Sc2SnN3 (space group Immm, No. 71) by PET-OMAD-S (machine-learned potential) -> lowest ω_opt(Γ) (< 0 if imaginary) 74.38 cm^-1